Computed values

crystal & case & method & remark & electronic reaction energy [eV] & reaction free energy with each gas at 1 bar (200 °C) [eV] & reaction free energy with each gas at 1 bar (300 °C) [eV] & reaction free energy with each gas at 1 bar (400 °C) [eV] \\
\hline
reaction Ru(C2H5)Cp(CO)2(g) + 2 CH3CH2OH(g) → Ru(s) + 2 CH3CHO(g) + 7/2 C2H4(g) + 2 CO(g) & - & RPBE//rev-vdW-DF2 & this method missed its lab check, putting depositions too far uphill & 3.37 & -0.53 & -1.24 & -1.94 \\
reaction 1/2 [NiCl2]2(g) + 1/2 SiH2Cl2(g) → Ni(s) + 1/2 SiCl4(g) + HCl(g) & - & RPBE//rev-vdW-DF2 & this method missed its lab check, putting depositions too far uphill & -1.29 & -1.36 & -1.37 & -1.38 \\
reaction Ir(C2H4)2Cp(g) + 18 HCOOH(g) → Ir(s) + 27 CO(g) + 31/2 H2(g) + 9 H2O(g) & - & optB88-vdW//rev-vdW-DF2 & this method missed its lab check, putting depositions too far uphill & 26.00 & -0.49 & -5.05 & -9.62 \\
reaction Mo(acac)3(g) + 3/4 (CH3)3CNH2(g) → Mo(s) + 3/4 CH3CN(g) + 27/4 C2H4(g) + 3 CO2(g) & acac: acetylacetonate & rev-vdW-DF2 & this method missed its lab check, putting depositions too far uphill & 6.90 & -0.29 & -1.64 & -2.98 \\
reaction MoO2Cl2(g) + 5 SiH3Cl(g) → MoSi2(s) + SiCl2(g) + 2 SiO(g) + 5 H2(g) + 5 HCl(g) & - & r2SCAN+rVV10//rev-vdW-DF2 & this method missed its lab check, putting depositions too far uphill & 6.02 & 1.70 & 0.88 & 0.05 \\
the reaction Rh(EtCp)(cod)(g) + 9/2 CH3CH(CH3)OH(g) → Rh(s) + 9/2 CH3C(CH3)O(g) + 15/2 C2H4(g) & cod: 1,5-cyclooctadiene & RPBE//rev-vdW-DF2 & this method missed its lab check, putting depositions too far uphill & 3.49 & -3.08 & -4.29 & -5.48 \\
reaction 6 Al(C2H5)3(g) + 1/2 [ScBr3]2(g) → Al3Sc(s) + 3 Al(C2H5)2Br(g) + 6 C2H4(g) + 6 C2H6(g) & - & RPBE//rev-vdW-DF2 & this method missed its lab check, putting depositions too far uphill & -0.42 & -5.57 & -6.58 & -7.56 \\
reaction Ni(dmap)2(g) + 2 SiH2I2(g) → NiSi2(s) + 2 CH3N(CH3)CH2C(CH3)O(g) + H2(g) + 4 HI(g) & dmap: 1-dimethylamino-2-propoxide & r2SCAN+rVV10//rev-vdW-DF2 & this method missed its lab check, putting depositions too far uphill & 2.77 & -0.70 & -1.32 & -1.94 \\